Simulation summary

reaction Rh(acac)(cod)* → Rh(CH3C(O)CHC(CH2)O)(cod)* + H* on Rh(111) precovered with 5.7 NH per nm², 1.57 nm² cell, acac: acetylacetonate, cod: 1,5-cyclooctadiene by rev-vdW-DF2 (remark: this method missed its lab check on clean surfaces' barriers; it binds differently on the clean surface) → energy of the transition state less that on the clean surface, both relative to the gas 2.27 eV